Calculated properties

crystal	space group	observed	functional	remark	static relative permittivity
ilmenite-type MgSiO<sub>3</sub>	-	MgSiO3 (phase not stated): static permittivity = 6 (ceramic, at 1 MHz)	PBE	-	10.0
SiGeO<sub>4</sub>	C222<sub>1</sub>, no. 20	-	PBE	-	4.8
Na4SeSO8	F222	-	PBE	-	6.6
SnHfO<sub>4</sub>	P2<sub>1</sub>2<sub>1</sub>2, no. 18	-	PBEsol	-	17.4
SiC<sub>2</sub>N<sub>4</sub>	Pn-3m, no. 224	-	PBE	-	4.6
SnSiO4	I41md	-	PBEsol	-	47.0
AlScInYO<sub>6</sub>	R3, no. 146	-	PBEsol	-	16.3
YLuV2O8	I-4m2	-	PBE	-	12.7
InAlN2	P3m1	-	PBE	doubtful	11.5
Zn<sub>4</sub>Te<sub>3</sub>Se	P-43m, no. 215	-	PBE+U	doubtful	11.7
InScN<sub>2</sub>	Pmmn, no. 59	-	PBEsol	-	42.0
CdCaC<sub>2</sub>O<sub>6</sub>	R-3, no. 148	-	PBEsol	-	9.4
Y2GeSiO7	Cm	-	PBEsol	-	10.1
BaCaPt3O8	R3m, rhombohedral	-	LDA	doubtful	9.6
SnGe<sub>3</sub>O<sub>8</sub>	P2, no. 3	-	PBEsol	-	14.7
HfGeSi<sub>4</sub>N<sub>8</sub>	Pm, no. 6	-	PBEsol	-	10.8
GaN	-	static permittivity = 8.9 (wurtzite, 298 K)	PBE	-	10.9
rhombohedral LaGaO<sub>3</sub>	-	LaGaO3 (orthorhombic, Pnma): static permittivity = 25 (at 1 MHz)	PBE	-	43.5
rock-salt LiBr	Fm-3m, no. 225	static permittivity = 13.2 (NaCl type, infrared reflectivity oscillator fit)	PBEsol	-	12.5
BaCl2	P-62m	BaCl2 (Pnma): static permittivity = 9.81 (298 K)	PBEsol	-	11.5
ferroelectric NbLiO<sub>3</sub>	-	static permittivity = 28 (single crystal, 298 K, component along modulating field)	PBEsol	-	38.3
Zn<sub>3</sub>Mg<sub>2</sub>O<sub>5</sub>	R3m, no. 160	-	PBEsol	doubtful	8.1
SiCO4	C2221	-	PBEsol	-	5.2
calcite (CaCO<sub>3</sub>)	-	static permittivity = 8 (calcite)	PBEsol	-	8.7